Computed values

At the DFT (r2SCAN) level, Cs₃SrHg₂F₉ in P3̄m1, No. 164 shows a distance to the next valence band of 0.00 eV.

According to r²SCAN+rVV10, Rb₂ScInTe₄ in I4̄2m, No. 121 has a distance to the next valence band of 0.25 eV.

According to DFT (r2SCAN), ThOs4As12 in Im-3 has a distance to the next valence band of 0.07 eV.

At the r²SCAN+rVV10 level, Rb3BAsP in Cc shows a distance to the next valence band of 0.00 eV.